First-principles data

| Compound | Space group | Theory | Result |
|---|---|---|---|
| TaVAsP | Imm2, no. 44 | DFT-PBEsol | isotropic aggregate V<sub>S</sub> 3.412 km/s; Debye temperature from elastic constants 457.9 K |
| HfSn<sub>2</sub>S<sub>5</sub>Se | P3m1, no. 156 | DFT (LDA) | conduction-band effective mass 0.50 mₑ |